Calculated properties

Compound & Symmetry & System & Functional & Remark & Result \\
\hline
hexagonal Ta12Al3C8 & P6_3/mcm & neutral aluminum-site vacancy (V_Al) & r2SCAN meta-GGA & - & M_tot(with vacancy) − M_tot(pristine) 0.00 μ_B \\
monoclinic Na2PdF5 & P2_1/c & - & r²SCAN+rVV10 & - & bulk modulus B0 46 GPa \\
triclinic BiNiO(AsO4) & P-1 & (001) surface plane & r²SCAN+U+rVV10 & - & surface energy γ 0.88 J m⁻² \\
tetragonal InGa3(NO2)4(NO3)16 & I-4 & (101) surface plane & r²SCAN+rVV10 & may be polar & surface energy γ 0.27 J m⁻² \\
Sc3Hf4N8 & C2/m & - & r²SCAN+rVV10 & - & E_form -2.03 eV/atom \\
Th2GeI2 & R-3m & (0001) surface & rVV10 & - & surface energy γ 0.15 J m⁻² \\
tetragonal CuHg2GaSe4 & I-4 & elements: metals & r²SCAN+rVV10 & - & lowest antisite pair formation energy 0.21 eV \\
rhombohedral Sc4Sb3Se & R-3m & - & r²SCAN+rVV10 & - & net spin moment 0.00 μB/atom \\
ZrCl2 & P63/mmc & - & r²SCAN+rVV10 & - & calculated density 4.19 g cm⁻³; energy above the lowest-energy combination of other phases -102 meV/atom; cohesive energy per atom 4.91 eV/atom \\
triclinic Ti7SnNb8Sb8O48 & P1 & - & r²SCANh & - & E_form -2.58 eV/atom \\
monoclinic Zr2Se2S & P2_1/m & (10-1) surface plane & r²SCAN+D4 & - & work function φ 4.08 eV \\
orthorhombic HgInAlO4 & Imma & - & r2SCAN meta-GGA & - & modulus of elasticity in shear 58 GPa; elastic modulus 154 GPa \\